First-principles data

We ran HSE06 ΔSCF on r2SCAN+rVV10 geometries on a surface Zn atom (bonded to H and 3 O; 1.6 Å below the adsorbate-free surface's top heavy atom) beside intact adsorbed SiH3(NiPr2) on bare amorphous InGaZnO4 (coverage 0.86 per nm²) (remark: its lab check passed, but had no case like this; one small patch, and a learned potential made the glass; partly dissociated, with a bond stretched by over 18%; at best metastable, as a reacted form is lower; a bond of the surface opens) and found that its Zn 2p3/2 BE shift from the substrate signal is 0.07 eV.
When a surface Zn atom (bonded to 3 O; 0.3 Å below the surface's top heavy atom; one of 8 alike) of bare wurtzite ZnO(10-10) is calculated with r2SCAN ΔSCF on r2SCAN+rVV10 geometries, the Zn 2p3/2 BE shift from the substrate signal is 0.82 eV, the Zn 2p3/2 core-level shift excluding final-state screening, relative to the same line of the substrate is 0.80 eV and the screening component of the substrate-referenced zinc 2p3/2 binding-energy shift is 0.02 eV.